* In2MnS6Zr2 (No. 12): r²SCAN highest phonon frequency 336 cm-1, highest longitudinal phonon frequency at gamma 328 cm-1, mean phonon frequency 166 cm-1, Debye temperature of the mean phonon frequency 318 K, widest phonon gap 0 cm-1, zero point energy 30.8 meV/atom
* PrSn2 (No. 65): r²SCAN phonon energy below which half of the resistivity at 77 K lies 8.8 meV